First-principles data

Compound	Symmetry	Case	Theory	E<sub>strained</sub> − E<sub>unstrained</sub> [meV/atom]	Uniaxial stress σ (positive in tension) [GPa]
rock-salt SnSe	Fm-3m	+2.4% uniaxial strain along [110]	HSE06	2.836	1.412
Cu<sub>4</sub>Cs<sub>4</sub>Te<sub>3</sub>Se	Cm, monoclinic	-4.5% [100] uniaxial strain	r2SCAN	4.335	-0.722